First-principles data

With r2SCAN+U, we obtain for Mn2GeO6 (space group Cmmm) a crystal density of 5.54 g/cm³ and an energy relative to competing phases of 0 meV per atom. With r2SCANh, we obtain for LaLu3O6 (space group No. 148) a ΔEf of -3.8 eV atom⁻¹.